{"formula": "ScPt2Si", "sg": "No. 63", "xc": "r²SCAN", "bulk modulus [GPa]": 189}
{"formula": "SrZnAl3", "sg": "I4mm", "xc": "r²SCAN", "bulk modulus [GPa]": 61}
{"formula": "Cs2LiLuI6", "sg": "No. 225", "xc": "r²SCAN", "bulk modulus [GPa]": 16}